Calculated properties

PBE predicts that Al2Nb8C3N3 (P-3m1) (uniaxial strain ∥ [0001]: +1.5%) has a mean density of states in a window of roughly ±0.4 eV centred on EF of 0.411 states/eV per atom, a total energy per atom referenced to zero strain of 2.470 meV/atom and an applied uniaxial stress (σ > 0 for tension) of 4.142 GPa.

PBE predicts that Ni5Pd3Si8 (Cm) has a mean density of states in a window of roughly ±0.4 eV centred on EF of 0.298 states/eV per atom.